First-principles data

compound, symmetry, system, theory, remark, result
VF4, -, "O atom occupying a F lattice site (O_{F}) (1-fold site) in a sheet, 6.25% O", PBE+U, -, total magnetic moment per cell 2.998 Bohr magnetons; maximum local spin moment 0.995 Bohr magnetons
ordered CdS0.5Se0.5(110) slab, P4/mmm, 11.1 Å film, PET-OMAD-S (machine-learned potential), -, surface energy γ 0.28 J m⁻²
In2Te5, Cmc21, "ultrathin sheet, 1 layer", r2SCAN+D4, -, CBM depth below vacuum 3.85 eV
TeSe5, C2, -, vdW-DF-cx, doubtful: it relaxed to a cell whose proportions differ from the given one's by over 8%, formation energy from the elements -0.01 eV/atom
TiMoSe2Te2, P-6m2, "Sb atom occupying a Se lattice site (Sb_{Se}), under -0.8% of biaxial strain in the (0001) plane (on the ordered crystal's own axes), 1 in 8", PBE+D3(BJ), -, lattice parameter a 3.381 Å; length of lattice vector c 13.35 Å; mean dopant-site bond length (CN = 3) 2.739 Å; volume change per atom -0.095 %
IrNiGe2, Pmn21, -, PET-OMat-S (machine-learned potential), -, volume 15.0 Å³/atom
ZrNCl, R-3m, -, r2SCAN+rVV10, -, harmonic average of the effective mass of holes over crystal directions 0.964 m_0
Ti2Mo2CN3(100) slab, Imm2, 4.3 Å film, PBEsol, -, E_vac − E_F 3.92 eV
monoclinic Cr3Se4, C2/m, "(001) surface, 11.4 Å film", PBE, -, ⟨d_NN⟩ 2.465 Å; film thickness (nucleus to nucleus) 10.61 Å; minimum atomic pair distance r_min 2.362 Å
HgTeWO6, P-421m, "(100) surface, 8.0 Å film", HSE06@PBE, -, ionisation energy 8.58 eV
TiNiGe2, Pmn21, -, PET-OMat-S (machine-learned potential), -, volume 14.9 Å³/atom
Y2Sc2Ga3N7, Imm2, -, PET-OMat-S (machine-learned potential), -, formation energy from the elements -1.00 eV/atom